DFT results

Calculations on beta-GaN (+1.6% uniaxial strain along [110]) with GFN1-xTB (tight binding) yield an E(ε) − E(0) of 1.466 meV per atom and an axial stress under uniaxial loading (tensile positive) of 2.252 GPa.
With PET-OMAD-S (machine-learned potential), we obtain for TiRuAl (space group Amm2) (+3% uniaxial strain along [001]) an E(ε) − E(0) of 7.830 meV per atom and an axial stress under uniaxial loading (tensile positive) of 5.539 GPa.